1. SiBr₂CH₃* → CH₃* + SiBr₂* on Si-terminated C54-TiSi₂(111): r2SCAN+rVV10//rev-vdW-DF2 (remark: not checked against measurements) reaction energy (each species adsorbed separately) 0.30 eV
2. borosilicate glass with an atomic ratio B:Si = 4:15 (modeled as Si₃₀B₈O₇₂), reaction B-O + HF → B-F + H-O of one molecule with one B-O bond, bond with min. E_TS among those tested: PBE0-D3(BJ) on r2SCAN+rVV10 geometries (remark: barely checked against measurements; the glass is a bond-switching model; probably about 0.2 eV too low, to judge by coupled cluster on molecules) activation barrier (from the molecule's lowest state beside the bond) 0.89 eV